Computed values

At the ωB97M-V/SMD//B3LYP-D4 level, Hf-N cleavage by aqueous HF2⁻ etchant on surface-oxidized Hf nitride (surface cluster model Hf(OH)3-NHHf(OH)3) (3 extra explicit H2O, [etchant] = 1 M, incoming ligand coordinates to the metal first) (remark: this method missed its lab check; the metal has fewer neighbors than in many solids, so may react far more easily than its film; the metal may hold too few waters; ωB97M-V's barriers on metals are below measured ones; forms with a further bridge, which can be much lower, were left out) shows a Gibbs energy barrier at 25 °C (largest rise from the reactants or any minimum reached first, even off the path) of 96.5 kJ/mol and a log10 of the Eyring rate per bond in s⁻¹ (25 °C, 1 mol/L of etchant) of -4.1.
According to ωB97M-V/SMD//B3LYP-D4, OH⁻-mediated Zr–O bond scission in the ZrO2 model cluster Zr(OH)3-OZr(OH)3 in water (reactants plus 3 explicit H2O, etchant conc. 1 M, hydrolysis route) (remark: this method missed its lab check; the metal has fewer neighbors than in many solids, so may react far more easily than its film; the metal may hold too few waters; ωB97M-V's barriers on metals are below measured ones; forms with a further bridge, which can be much lower, were left out) has a Gibbs energy barrier at 25 °C (largest rise from the reactants or any minimum reached first) of 49.3 kJ/mol and a log10 of the Eyring rate per bond in s⁻¹ (25 °C, 1 mol/L of etchant) of 4.2.
At the LC-ωPBE-D3(BJ)/SMD//B3LYP-D4 level, the aqueous cleavage of the Si-H bond of SiH(SiH3)2-H (a cluster model of silicon) by HF2⁻ (6 further explicit waters, etchant at 1 mol/L, associative path) (remark: this method missed its lab check) shows a Gibbs energy barrier at 25 °C (largest rise from the reactants or any minimum reached first) of 84.2 kJ/mol and a log10 of the Eyring rate per bond in s⁻¹ (25 °C, 1 mol/L of etchant) of -2.0.
At the LC-ωPBE-D3(BJ)/SMD//B3LYP-D4 level, the aqueous cleavage of the Ge-F bond of [GeF5-F]²⁻ by water (3 further explicit waters, in pure water, dissociative path) (remark: this method missed its lab check; continuum solvation is poor at so high a charge) shows a Gibbs energy barrier at 25 °C (largest rise from the reactants or any minimum reached first) of 96.0 kJ/mol and a log10 of the Eyring rate per bond in s⁻¹ (25 °C, in pure water) of -4.0.
According to LC-ωPBE-D3(BJ)/SMD//B3LYP-D4, Ga–P bond cleavage in GaCl2(H2O)-PH2 (a cluster model of GaP) by HBr in aqueous solution (pathway with the new ligand coordinating to the metal first, 3 additional explicit waters, preformed etchant complex at 1 mol/L) (remark: this method missed its lab check; the metal has fewer neighbors than in many solids, so may react far more easily than its film; the metal may hold too few waters; ωB97M-V's barriers on metals are below measured ones) has a Gibbs energy barrier at 25 °C (largest rise from the reactants or any minimum reached first) of 26.6 kJ/mol and a log10 of the Eyring rate per bond in s⁻¹ (25 °C, 1 mol/L of preassociated etchant) of 8.1.
At the LC-ωPBE-D3(BJ)/SMD//B3LYP-D4 level, the aqueous cleavage of the Si-Si bond of SiH-Si at a corner of a ten-atom cage cut from silicon and capped with H, as on a (111) face (a cluster model of silicon) by HF (3 additional explicit H₂O, etchant at 1 mol L⁻¹, associative reaction path) (remark: this method missed its lab check) shows a Gibbs energy barrier at 25 °C (largest rise from the reactants or any minimum reached first) of 144.5 kJ/mol and a log10 of the Eyring rate per bond in s⁻¹ (25 °C, 1 mol/L of etchant) of -12.5.
According to LC-ωPBE-D3(BJ)/SMD//B3LYP-D4, the aqueous reaction between the OH⁻ anion and SiH(SiH3)2-H (a cluster analogue of silicon) that breaks the Si–H bond (with 3 extra explicit water molecules and 1 M etchant, via an associative route other than the lowest route identified) (remark: this method missed its lab check) has a Gibbs energy barrier at 25 °C (largest rise from the reactants or any minimum reached first) of 71.6 kJ/mol.
According to LC-ωPBE-D3(BJ)/SMD//B3LYP-D4, Mo–O bond cleavage in MoO2(OH)-OMoO2OH (a cluster model of MoO3) by HBr in aqueous solution (pathway with the new ligand coordinating to the metal first, 3 additional explicit waters, preformed etchant complex at 1 mol/L) (remark: this method missed its lab check; the vibrations don't confirm a saddle; the metal has fewer neighbors than in many solids, so may react far more easily than its film; the metal may hold too few waters; ωB97M-V's barriers on metals are below measured ones; forms with a further bridge, which can be much lower, were left out) has a Gibbs energy barrier at 25 °C (largest rise from the reactants or any minimum reached first) of 50.1 kJ/mol and a log10 of the Eyring rate per bond in s⁻¹ (25 °C, 1 mol/L of preassociated etchant) of 4.0.
At the ωB97M-V/SMD//B3LYP-D4 level, the aqueous cleavage of the Sn-O bond of Sn(OH)3-OZn(OH)(H2O)2 (a cluster model of an oxide of In, Ga, Zn or Sn, such as IGZO or ITO) by HF (3 extra explicit H2O, [etchant] = 1 M, incoming ligand coordinates to the metal first) (remark: this method missed its lab check; the metal has fewer neighbors than in many solids, so may react far more easily than its film; the metal may hold too few waters; ωB97M-V's barriers on metals are below measured ones; forms with a further bridge, which can be much lower, were left out) shows a Gibbs energy barrier at 25 °C (largest rise from the reactants or any minimum reached first) of 62.7 kJ/mol and a log10 of the Eyring rate per bond in s⁻¹ (25 °C, 1 mol/L of etchant) of 1.8.
At the LC-ωPBE-D3(BJ)/SMD//B3LYP-D4 level, the aqueous cleavage of the Si-O bond of Si(OH)3-OSi(OH)3 (a cluster model of SiO2) by water (helped by ethylenediamine) (3 further explicit waters, etchant at 1 mol/L, an alternative to the lowest path found, associative path) (remark: this method missed its lab check) shows a Gibbs energy barrier at 25 °C (largest rise from the reactants or any minimum reached first) of 45.5 kJ/mol.
At the r²SCAN-D4/SMD//B3LYP-D4 level, the breaking of the Si-N bond by NH2O⁻(aq) in SiN_x modeled as the cluster Si(NHSiH3)3-NH2 (3 additional explicit H₂O, etchant at 1 mol L⁻¹, associative reaction path) (remark: this method missed its lab check; a lower path may exist; ωB97M-V's Si-N barriers are far below those from measured etch rates) shows a Gibbs energy barrier at 25 °C (largest rise from the reactants or any minimum reached first) of 63.2 kJ/mol and a log10 of the Eyring rate per bond in s⁻¹ (25 °C, 1 mol/L of etchant) of 1.7.
According to ωB97M-V/SMD//B3LYP-D4, H3O⁺-assisted hydrolysis of Si(OH)3–NHSi(CH3)3 (a cluster mimicking SiCN) at the Si–N bond in water (3 additional explicit H₂O, etchant at 1 mol L⁻¹, associative reaction path) (remark: this method missed its lab check; ωB97M-V's Si-N barriers are far below those from measured etch rates) has a Gibbs energy barrier at 25 °C (largest rise from the reactants or any minimum reached first) of 40.4 kJ/mol, a log10 of the Eyring rate per bond in s⁻¹ (25 °C, 1 mol/L of etchant) of 5.7 and a log10 of the second-order Eyring rate constant per bond in L mol⁻¹ s⁻¹ (25 °C, dilute limit) of 5.7.
According to PBE0-D3(BJ)/SMD//B3LYP-D4, the aqueous cleavage of the Si-O bond of Si(OH)2-O in the ring Si(OH)2O(SiH2O)3 (a cluster model of SiO2) by water (helped by H3PO4) (3 further explicit waters, etchant at 1 mol/L, associative path) (remark: this method missed its lab check) has a Gibbs energy barrier at 25 °C (largest rise from the reactants or any minimum reached first) of 94.5 kJ/mol and a log10 of the Eyring rate per bond in s⁻¹ (25 °C, 1 mol/L of etchant) of -3.8.
At the LC-ωPBE-D3(BJ)/SMD//B3LYP-D4 level, the aqueous cleavage of the Si-O bond of Si(OSiH3)2(OH)-OSiH3 (a cluster model of SiO2) by water (helped by NH4⁺) (3 additional explicit H₂O, etchant at 1 mol L⁻¹, associative reaction path) (remark: this method missed its lab check) shows a Gibbs energy barrier at 25 °C (largest rise from the reactants or any minimum reached first) of 87.9 kJ/mol and a log10 of the Eyring rate per bond in s⁻¹ (25 °C, 1 mol/L of etchant) of -2.6.
At the LC-ωPBE-D3(BJ)/SMD//B3LYP-D4 level, silicon–chlorine bond scission in SiH3-Cl on reaction with HF2⁻ under aqueous conditions (3 additional explicit H₂O, etchant at 1 mol L⁻¹, associative reaction path) (remark: this method missed its lab check; rough, as its top isn't a saddle) shows a Gibbs energy barrier at 25 °C (largest rise from the reactants or any minimum reached first) of 25.4 kJ/mol and a log10 of the Eyring rate per bond in s⁻¹ (25 °C, 1 mol/L of etchant) of 8.3.
According to ωB97M-V/C-PCM//B3LYP-D4, the aqueous cleavage of the Si-Si bond of Si(OH)-Si across the dimer of a nine-atom cage cut from Si(100) and capped with H (a cluster model of silicon) by HF (3 additional explicit H₂O, etchant at 1 mol L⁻¹, associative reaction path) (remark: this method missed its lab check) has a Gibbs energy barrier at 25 °C (largest rise from the reactants or any minimum reached first) of 67.5 kJ/mol and a log10 of the Eyring rate per bond in s⁻¹ (25 °C, 1 mol/L of etchant) of 1.0.
At the LC-ωPBE-D3(BJ)/SMD//B3LYP-D4 level, the aqueous cleavage of the Si-Ge bond of SiH-Ge at a corner of a ten-atom cage cut from silicon and capped with H, as on a (111) face, with Si elsewhere (a cluster model of SiGe) by OH⁻ (extra explicit H2O: 3, etchant: 1 mol/L, pathway: direct, no adduct) (remark: this method missed its lab check; ωB97M-V's barriers for Ge and SiGe are far above those from measured etch rates) shows a Gibbs energy barrier at 25 °C (largest rise from the reactants or any minimum reached first) of 62.5 kJ/mol and a log10 of the Eyring rate per bond in s⁻¹ (25 °C, 1 mol/L of etchant) of 1.9.
According to PBE0-D3(BJ)/SMD//B3LYP-D4, the aqueous oxidation of the Si-Si bond of Si(OH)3-SiH3 (a cluster model of silicon) by H2O2 (4 further explicit waters, etchant at 1 mol/L, multistep oxidation) (remark: this method missed its lab check) has a Gibbs energy barrier at 25 °C (largest rise from the reactants or any minimum reached first) of 80.1 kJ/mol and a log10 of the Eyring rate per bond in s⁻¹ (25 °C, 1 mol/L of etchant) of -1.2.
According to ωB97M-V/SMD//B3LYP-D4, Nb–O bond cleavage in NbO(OH)2-ONbO(OH)2 (a cluster model of Nb2O5) by H3PO4 in aqueous solution (3 extra explicit H2O, [etchant] = 1 M, incoming ligand coordinates to the metal first) (remark: this method missed its lab check; rough, as its top isn't a saddle; the metal has fewer neighbors than in many solids, so may react far more easily than its film; the metal may hold too few waters; ωB97M-V's barriers on metals are below measured ones; forms with a further bridge, which can be much lower, were left out) has a Gibbs energy barrier at 25 °C (largest rise from the reactants or any minimum reached first) of 41.9 kJ/mol and a log10 of the Eyring rate per bond in s⁻¹ (25 °C, 1 mol/L of etchant) of 5.4.
At the ωB97M-V/C-PCM//B3LYP-D4 level, the cleavage of the Si–Si bond in the Si cluster model Si(SiH3)F2-SiH3 by HCl in water (reactants plus 3 explicit H2O, preformed etchant complex conc. 1 M, associative mechanism, alt. to lowest path found) (remark: this method missed its lab check; rough, as a constrained structure stands in for a saddle) shows a Gibbs energy barrier at 25 °C (largest rise from the reactants or any minimum reached first) of 133.2 kJ/mol.
According to ωB97M-V/C-PCM//B3LYP-D4, HF2⁻-mediated Si–N bond scission in the SiBN model cluster Si(OH)3-NHBH2 in water (3 additional explicit H₂O, etchant at 1 mol L⁻¹, associative reaction path) (remark: this method missed its lab check; ωB97M-V's Si-N barriers are far below those from measured etch rates) has a Gibbs energy barrier at 25 °C (largest rise from the reactants or any minimum reached first) of 74.6 kJ/mol and a log10 of the Eyring rate per bond in s⁻¹ (25 °C, 1 mol/L of etchant) of -0.3.
According to PBE0-D3(BJ)/SMD//B3LYP-D4, the aqueous cleavage of the Al-O bond of Al(OH)2(H2O)-OSi(OH)3 (a cluster model of a silicate of Al) by acetic acid (3 further explicit waters, etchant at 1 mol/L, a path on which the metal first binds the new group) (remark: this method missed its lab check; the metal has fewer neighbors than in many solids, so may react far more easily than its film; the metal may hold too few waters; ωB97M-V's barriers on metals are below measured ones; forms with a further bridge, which can be much lower, were left out) has a Gibbs energy barrier at 25 °C (largest rise from the reactants or any minimum reached first, even off the path) of 36.2 kJ/mol and a log10 of the Eyring rate per bond in s⁻¹ (25 °C, 1 mol/L of etchant) of 6.5.
At the DLPNO-CCSD(T)/CBS//B3LYP-D4 plus ωB97M-V/SMD solvation level, the aqueous cleavage of the Si-O bond of Si(OH)F2-OH by OH⁻ (3 further explicit waters, etchant at 1 mol/L, associative path) (remark: this method missed its lab check) shows a Gibbs energy barrier at 25 °C (largest rise from the reactants or any minimum reached first) of 78.0 kJ/mol and a log10 of the Eyring rate per bond in s⁻¹ (25 °C, 1 mol/L of etchant) of -0.9.
At the r²SCAN-D4/SMD//B3LYP-D4 level, Ge–Te bond cleavage in GeH2(OH)-TeGeH3 (a cluster model of GeTe) by HCl in aqueous solution (adduct-free direct pathway, 1 M etchant as a preformed complex, 3 added explicit waters) (remark: this method missed its lab check) shows a Gibbs energy barrier at 25 °C (largest rise from the reactants or any minimum reached first) of 56.8 kJ/mol and a log10 of the Eyring rate per bond in s⁻¹ (25 °C, 1 mol/L of preassociated etchant) of 2.8.